Simulation summary

Compound & Symmetry & Functional & Result \\
\hline
Tl$_2$Li$_2$Se$_3$S & No. 5 & HSE & calculated minimum vertical gap between the valence and conduction bands 1.71 eV; calculated band-gap energy (incl. SOC) 1.63 eV; calculated lowest direct bandgap including spin-orbit interaction 1.63 eV \\
C$_{13}$H$_{19}$N$_3$O$_5$ & No. 4 & HSE & calculated minimum vertical gap between the valence and conduction bands 4.20 eV; calculated band-gap energy (incl. SOC) 4.17 eV \\